- m-zirconium(IV) oxide, Tc-on-Zr substitution (TcZr), net spin 1 μB at charge +2 and 2 μB at charge +1: DFT-r2SCAN (remark: the host also self-traps holes; such energies were too low in their lab check) vertical photoionization energy (hole release from charge +2) 1.61 eV
- the gas-phase abstraction Ir(EtCp)(CO)2 + O → Ir(cyclo[C(CH2CH2)CHCHCHCH])(CO)2 + OH: transition-state theory with Eckart tunneling on ωB97M-V//ωB97X-D3(BJ) (remark: not checked against measurements) log10 of the rate constant in cm³ molecule⁻¹ s⁻¹ (100 °C, high-pressure limit) -10.9, log10 of the rate constant in cm³ molecule⁻¹ s⁻¹ (200 °C, high-pressure limit) -11.3, log10 of the rate constant in cm³ molecule⁻¹ s⁻¹ (300 °C, high-pressure limit) -11.5, log10 of the rate constant in cm³ molecule⁻¹ s⁻¹ (400 °C, high-pressure limit) -11.6
- a-TiO₂, reaction Ti-O + H2S → Ti-SH + H-O of one molecule with one Ti-O bond, at one 1.88 Å bond picked for a low transition state, with the attacked Ti bonded to 6 O, and the leaving O to 3 Ti at angles of 94° and 131° to the bond, with the molecule beside it, before it reacts: r2SCAN+rVV10 (remark: a learned potential made the glass; other bonds change too) distance from the attacked Ti to the leaving O 1.92 Å, distance from the attacked Ti to the molecule's S 2.60 Å, distance from the molecule's S to the transferred H 1.35 Å, distance from the leaving O to the transferred H 2.47 Å
- Ta(CH₃O)₅(NH₂)* → Ta(CH₃O)₅(NH)* + H* on the N-terminated ε-TaN(10-11) surface: rev-vdW-DF2 (remark: this method puts whole depositions too far uphill) reaction energy (each species adsorbed separately) -1.74 eV
- amorphous In-Ga-O with In:Ga = 3:1, In atom (bonded to 6 O at 2.09 to 2.23 Å), defect-free, quenched sample 5: HSE06 on r2SCAN geometries (remark: such values missed their lab check, which had only other elements; a learned potential made the glass) quadrupole coupling C_Q of ¹¹⁵In 165 MHz
- amorphous indium gallium zinc oxide with an atomic ratio of In:Ga:Zn = 3:2:1, O atom (bonded to 1 Ga and 2 Zn at 1.80 to 1.95 Å), defect-free, quenched sample 8: DFT-r2SCAN (remark: such values missed their lab check; a learned potential made the glass) quadrupole coupling C_Q of ¹⁷O 3.76 MHz, field-gradient asymmetry η 0.26
- amorphous Ga₂O₃, Ga atom (bonded to 5 O; 2.37 Å from the defect) at interstitial H (charge -1; as a hydroxyl; nearest metals Ga at 2.4 Å, Ga at 2.5 Å, Ga at 2.7 Å, Ga at 3.3 Å and Ga at 3.3 Å): DFT-r2SCAN (remark: such values missed their lab check; a learned potential made the glass; metals trap two of the electrons; includes a lasting rearrangement of the glass) quadrupole coupling C_Q of ⁷¹Ga 28.5 MHz, field-gradient asymmetry η 0.82
- 2H-WSe₂:Ge (P63/mmc, [Ge] = 6.7×10²⁰ cm⁻³, 2.08% of Se sites), bulk layered crystal, periodic array of neutral dopants, at the undoped r2SCAN+rVV10 lattice, no spin-orbit coupling: LAK on r2SCAN+rVV10 geometries (remark: not checked against measurements) computed band gap of the undoped host 1.201 eV, computed gap between the doped cell's filled and empty bands (at the sampled k-points) 0.473 eV
- titanium(IV) carbide (TiC) (Fm-3m, no. 225), Cd-on-C substitution (CdC), rich limits set by the pure elements or spontaneous vacancies, ignoring other compounds: PBEsol on r2SCAN geometries (remark: not checked against measurements) solution energy (Ti-rich, Cd from bulk Cd) 4.80 eV, solution energy (C-rich, Cd from bulk Cd) 5.47 eV
- aqueous reaction HF + H16GeO2Si9 (SMILES O[Si]1(O)[SiH]2[SiH2][SiH]3[SiH2][SiH]([SiH2]2)[SiH2][GeH]1[SiH2]3) → H17FGeO2Si9 (SMILES O[Si](O)(F)[SiH]1[SiH2][SiH]2[SiH2][GeH2][SiH2][SiH]([SiH2]2)[SiH2]1), undissociated molecules at 1 mol/L in pure water, no explicit solvent: ωB97M-V/SMD//B3LYP-D4 (remark: checked against only a few measurements; the continuum hydrates HF too weakly) Gibbs energy of reaction at 25 °C -96.2 kJ/mol, electronic energy of reaction -129.9 kJ/mol
- C-for-Si substitution in the near-interface region of the SiO₂/4H-SiC(1-100) stack, 0.3 Å into the amorphous SiO2 from interface 1, at a site bonded to 1 C + 3 O: DFT-HSE06 (remark: one site in one model; one charge is only metastable; this method missed its lab check) vertical level above valence band of 4H-SiC (charge +2 to +1) 0.02 eV, relaxation energy after the vertical transition (charge +2 to +1) 0.45 eV, mass-weighted displacement ΔQ between the charge states (+2/+1) 1.3 amu^½ Å
- reaction Ti(CH3)Cp2* → TiCp2* + CH3* on N/Ti-terminated TiN(100): rev-vdW-DF2 (remark: this method puts whole depositions too far uphill) reaction energy (each species adsorbed separately) 0.78 eV
- aminated monoclinic HfO2(001), with 3.8 bridging NH2 and 3.8 bridging OH per nm², then modified (added HCl: 5.7 per nm²), recoil ejection of Cl from the surface, kick along the outward normal to the Cl atom, which has no covalent bonds to the surface and lies 0.08 Å below the highest atom, 1.06 nm² cell at 0 K, one trajectory after a recoil of 1.248 eV, the departing fragment being the kicked atoms with any ligands that hung on them, less any that have broken away: r2SCAN molecular dynamics (remark: may be off, as the trajectory didn't conserve energy well) magnetic moment within the departing fragment's atomic spheres (at 221.8 fs) 0.00 μB
- reaction Cu(CF3C(O)CC(CF3)O)(cod)* → Cu(cod)* + CF3C(O)CC(CF3)O* on Cu(111), cod: 1,5-cyclooctadiene: rev-vdW-DF2 (remark: this method puts whole depositions too far uphill) reaction energy (each species adsorbed separately) -0.05 eV
- amorphous In-Zn-O with In:Zn = 1:2, O atom (bonded to 3 In and 1 Zn; 2.76 Å from the defect) at interstitial H (charge +1; as a hydroxyl; nearest metals Zn at 2.2 Å, Zn at 2.5 Å, In at 2.6 Å, In at 2.6 Å and In at 2.8 Å): LAK on r2SCAN geometries (remark: such values missed their lab check; a learned potential made the glass) quadrupole coupling C_Q of ¹⁷O 0.97 MHz
- V at the Σ5 (210)[001] symmetric tilt grain boundary in bcc Mo, one solute atom per 0.89 nm²: DFT-r2SCAN (remark: only its sign was checked against measurements; the fracture surfaces are metastable) Rice-Wang change in the work of separation per solute atom (negative if embrittling) (solute left where the cleavage finds it) 0.00 eV, change in the work of separation per area (solute left where the cleavage finds it) 0.00 J/m²
- amorphous In-Ga-Zn oxide (In:Ga:Zn = 2:1:3), Zn atom (bonded to 4 O at 1.89 to 2.15 Å), defect-free, quenched sample 7: DFT-r2SCAN (remark: such values missed their lab check; a learned potential made the glass) quadrupole coupling C_Q of ⁶⁷Zn -25.5 MHz, field-gradient asymmetry η 0.62
- reaction Rh(EtCp)(cod)* → Rh(cod)* + (EtCp)* on Rh(211) precovered with 7.9 NH per nm², 1.78 nm² cell, cod: 1,5-cyclooctadiene: r2SCAN+rVV10//rev-vdW-DF2 (remark: the same calculation in rev-vdW-DF2 missed its lab check on clean surfaces' barriers; only an estimate, as no saddle converged; the slab's lower magnetic state isn't used) activation barrier from the adsorbed reactant 0.85 eV
- (001)-oriented polar orthorhombic ZrO₂ (space group Pca2_1) between short-circuited (111)-oriented platinum electrodes, 8 cation planes thick, fcc Pt strained to fit the film, abrupt single-domain model, polarization counted from cubic fluorite: self-consistent HSE06 on r2SCAN+rVV10 geometries (remark: not checked against measurements; the electrode is strained by up to 5.3%; an electrode reconstructed; a hybrid is unreliable in the metal) out-of-plane electric field in the film (negative if it opposes the polarization) 2.2 MV/cm
- interstitial O near the interface of amorphous ZrO2 on amorphous Al2O3, 1.5 Å into the amorphous Al2O3 from interface 1, bonded to 1 Al + 3 Zr at charge +2, bonded to 3 Al + 1 Zr at charge -2, Fermi level at the VBM of amorphous ZrO2, against O2 molecules: DFT-r2SCAN (remark: one site in one model; includes a wider rearrangement of the stack; not converged with the cell's size; not checked against measurements) formation energy (charge -2) 1.84 eV
- TiSi (Pnma), He trapped at a vacancy of Ti, He next to 7 Si and 6 Ti, including the vacancy's formation, He taken from He gas, removed Ti referred to the pure element: PBEsol on rescaled r2SCAN geometries (remark: not checked against measurements) solution energy (without zero-point energy) 4.42 eV, solution energy (with zero-point energy from r2SCAN) 4.51 eV
- amorphous Ga-Zn-O with Ga:Zn = 1:5, Zn atom (bonded to 3 O; 3.45 Å from the defect) at an O vacancy holding one H (charge -1; as H on metal; the missing O was bonded to 4 Zn; nearest metals Zn at 1.6 Å, Zn at 1.8 Å, Zn at 2.1 Å, Zn at 2.3 Å and Zn at 3.1 Å): DFT-r2SCAN (remark: such values missed their lab check; a learned potential made the glass; it may ionize in a larger cell; metals trap two of the electrons, and in HSE06 such forms are almost never as stable as charge +1) quadrupole coupling C_Q of ⁶⁷Zn 49.9 MHz, field-gradient asymmetry η 0.22
- amorphous In-Ga oxide (In:Ga = 1:2), Ga atom (bonded to 4 O; 3.67 Å from the defect) at interstitial H (charge -1; as H on metal; nearest metals Ga at 1.6 Å, In at 2.5 Å, Ga at 2.7 Å, Ga at 2.8 Å and In at 3.5 Å): DFT-r2SCAN (remark: such values missed their lab check; a learned potential made the glass; usually not the lowest form at this charge; includes a lasting rearrangement of the glass) quadrupole coupling C_Q of ⁷¹Ga 13.1 MHz, field-gradient asymmetry η 0.64
- adsorbate-free hexagonal La₂O₃(0001), F atom (bonded to 3 La of the surface; F-surface La 2.46 to 2.59 Å) of reacted XeF2 (split into Xe (on La) and 2 × F (on La)), coverage 0.83 per nm²: PBEsol ΔSCF on r2SCAN+rVV10 geometries (remark: its lab check passed, but had no case like this; other products may be lower; a little less sure, as it converged slowly) core-level F 1s binding energy (from the vacuum level of the adsorbate-free surface, calibrated to one measured line) 689.06 eV